Simulation summary

According to r²SCAN, AgCrTeO6 in Cc (at 600 K) has a median mean free path of heat-carrying phonons of 13 nm, a median group speed of heat-conducting phonon modes of 2.7 km s⁻¹ and a τ_median of heat-conducting phonons of 4.6 ps.

According to r²SCAN+rVV10, rocksalt strontium sulphide (at a temperature of 300 K) has a median mean free path of heat-carrying phonons of 60 nm, a median group speed of heat-conducting phonon modes of 2.7 km s⁻¹ and a τ_median of heat-conducting phonons of 22 ps.

At the r²SCAN level, monoclinic O6 Si2 Zr1 in C2/c, monoclinic (at a temperature of 300 K) shows a median mean free path of heat-carrying phonons of 41 nm, a median group speed of heat-conducting phonon modes of 3.4 km s⁻¹ and a τ_median of heat-conducting phonons of 11 ps.

At the r²SCAN level, 2H delafossite copper indium oxide (at a temperature of 600 K) shows a median mean free path of heat-carrying phonons of 71 nm, a median group speed of heat-conducting phonon modes of 2.8 km s⁻¹ and a τ_median of heat-conducting phonons of 20 ps.

At the r²SCAN+U level, ilmenite-type MgMnO₃ (at a temperature of 300 K) shows a median mean free path of heat-carrying phonons of 59 nm, a median group speed of heat-conducting phonon modes of 4.6 km s⁻¹ and a τ_median of heat-conducting phonons of 12 ps.

According to r²SCAN, rhombohedral scandium(III) selenide in R3̄, rhombohedral (at a temperature of 600 K) has a median mean free path of heat-carrying phonons of 21 nm, a median group speed of heat-conducting phonon modes of 2.5 km s⁻¹ and a τ_median of heat-conducting phonons of 7.9 ps.

At the r²SCAN+rVV10 level, orthorhombic lead monoxide in Pmn2₁, orthorhombic (at a temperature of 300 K) shows a median mean free path of heat-carrying phonons of 12 nm, a median group speed of heat-conducting phonon modes of 1.8 km s⁻¹ and a τ_median of heat-conducting phonons of 6.9 ps.

At the r²SCAN+U level, rhombohedral Co1 O6 Sc1 Sr3 in R3̄c, rhombohedral (at a temperature of 300 K) shows a median mean free path of heat-carrying phonons of 23 nm, a median group speed of heat-conducting phonon modes of 3.6 km s⁻¹ and a τ_median of heat-conducting phonons of 7.1 ps.

At the r²SCAN+rVV10 level, Al2SnTe in I-42d (at 300 K) shows a median mean free path of heat-carrying phonons of 250 nm, a median group speed of heat-conducting phonon modes of 2.3 km s⁻¹ and a τ_median of heat-conducting phonons of 100 ps.

At the r²SCAN+U level, monoclinic chromium niobate in C2/m, monoclinic (at a temperature of 300 K) shows a median mean free path of heat-carrying phonons of 87 nm, a median group speed of heat-conducting phonon modes of 3.7 km s⁻¹ and a τ_median of heat-conducting phonons of 18 ps.

At the r²SCAN level, monoclinic calcium aluminum pentahydride in P2₁/c, monoclinic (at a temperature of 300 K) shows a median mean free path of heat-carrying phonons of 32 nm, a median group speed of heat-conducting phonon modes of 3.6 km s⁻¹ and a τ_median of heat-conducting phonons of 7.0 ps.

At the r²SCAN level, tetragonal scheelite bismuth orthovanadate in I4₁/a, tetragonal (at a temperature of 300 K) shows a median mean free path of heat-carrying phonons of 1.0 nm, a median group speed of heat-conducting phonon modes of 2.0 km s⁻¹ and a τ_median of heat-conducting phonons of 0.50 ps.

According to r²SCAN, β-magnesium orthosilicate (at a temperature of 300 K) has a median mean free path of heat-carrying phonons of 68 nm, a median group speed of heat-conducting phonon modes of 5.5 km s⁻¹ and a τ_median of heat-conducting phonons of 12 ps.

According to r²SCAN, wurtzite-stannite Cu2ZnGeS4 in Pmn21 (at 300 K) has a median mean free path of heat-carrying phonons of 170 nm, a median group speed of heat-conducting phonon modes of 2.6 km s⁻¹ and a τ_median of heat-conducting phonons of 59 ps.

According to r²SCAN, cubic Au1 Ba2 O6 Y1 in Fm3̄m, cubic (at a temperature of 300 K) has a median mean free path of heat-carrying phonons of 10 nm, a median group speed of heat-conducting phonon modes of 2.8 km s⁻¹ and a τ_median of heat-conducting phonons of 4.4 ps.

At the r²SCAN level, tetragonal Ca1 Mn2 O5 S2 Sr3 in I4̄m2, tetragonal (at a temperature of 600 K) shows a median mean free path of heat-carrying phonons of 8.0 nm, a median group speed of heat-conducting phonon modes of 3.0 km s⁻¹ and a τ_median of heat-conducting phonons of 3.0 ps.